DFT results

When Sb4SSe2Te3 in Cm (+1% biaxial strain parallel to (001)) is calculated with PBE+D3(BJ), the longest Se–neighbour distance in the first coordination sphere is 3.006 Å and the (001) out-of-plane strain is -0.768 %.
When NiMnSSe in Pmc2_1 (+0.5% axial strain in the [100] direction) is calculated with DFT-PBEsol, the longest Se–neighbour distance in the first coordination sphere is 2.472 Å.
When ordered CdSe0.5S0.5 in Pmn2_1 (+0.5% biaxial strain parallel to (001)) is calculated with DFT-PBE, the longest Se–neighbour distance in the first coordination sphere is 2.686 Å and the (001) out-of-plane strain is -0.704 %.
We ran PBE+D3(BJ) on ordered InSe0.75S0.25 in Cm (+3% biaxial strain parallel to (100)) and found that its longest Se–neighbour distance in the first coordination sphere is 2.697 Å and its (100) out-of-plane strain is -2.580 %.
When In4S5Se in C2 (+1.6% biaxial strain in the (010) plane) is calculated with DFT-PBE, the longest Se–neighbour distance in the first coordination sphere is 2.784 Å and the (010) out-of-plane strain is -1.577 %.
When Hf3ZrSe8 in P2/m (+0.75% biaxial strain in the (100) plane) is calculated with PBE+D3(BJ), the longest Se–neighbour distance in the first coordination sphere is 2.690 Å and the (100) out-of-plane strain is -0.298 %.
When CoFeK2Se4 in C2 (-1.2% biaxial strain parallel to (001)) is calculated with DFT-PBE, the longest Se–neighbour distance in the first coordination sphere is 2.332 Å and the (001) out-of-plane strain is 0.441 %.
We ran DFT-PBE on Zn7HgSe4S4 in Pm (+2% biaxial strain parallel to (001)) and found that its longest Se–neighbour distance in the first coordination sphere is 2.670 Å and its (001) out-of-plane strain is -1.200 %.